Simulation summary

rhombohedral ordered In0.5Al0.5P0.75Sb0.25 (R3m, No. 160), arsenic incorporated on the antimony sublattice, 1 in 4 / r²SCAN / density of states within about 0.4 eV of the Fermi level: 0.037 states/eV per atom